First-principles data

Q: What does ωB97M-V/SMD//B3LYP-D4 give for the second transition state for In–N bond cleavage in InCl2(H2O)-NH2 (InN cluster model) by HF in aqueous solution (3 further explicit waters, etchant at 1 mol/L, a path on which the metal first binds the new group; at this point: In-N breaks)?
A: The In(central)–N(leaving) Wiberg index is 0.09, the central In atomic charge (IAO) is 1.36 e and the charge of the departing N atom in the intrinsic atomic orbital basis is -0.84 e.

Task: estimate the ωB97M-V/SMD//B3LYP-D4 result for the first transition state in the aqueous cleavage of the In-N bond of [In(OH)3-NH2]⁻ (a cluster model of InN in an alkali) by HCl (3 further explicit waters, etchant at 1 mol/L, its parts already together, a path on which the metal first binds the new group; at this point: In-Cl forms).
Answer: In(central)–N(leaving) Wiberg index 0.39, central In atomic charge (IAO) 1.54 e, charge of the departing N atom in the intrinsic atomic orbital basis -0.81 e and Wiberg bond index (WBI) for the incipient In–Cl bond 0.19

Task: estimate the ωB97M-V/SMD//B3LYP-D4 result for TS2 of the aqueous In(OH)2(H2O)-NHIn(OH)2(H2O) + F⁻ reaction (In–N cleavage, cluster model of InN) (3 further explicit waters, etchant at 1 mol/L, a path on which the metal first binds the new group; at this point: In-N breaks).
Answer: In(central)–N(leaving) Wiberg index 0.09, central In atomic charge (IAO) 1.58 e and charge of the departing N atom in the intrinsic atomic orbital basis -1.03 e